CrPd4, (001) film, about 8 Å thick by GGA-PBEsol (remark: not the ground state) → density of electronic states g(E) within roughly 0.2 eV on either side of the Fermi level 1.262 states/eV per atom, spin polarization near EF 53.61 %, maximum spin magnetic moment on a single atom 3.303 μB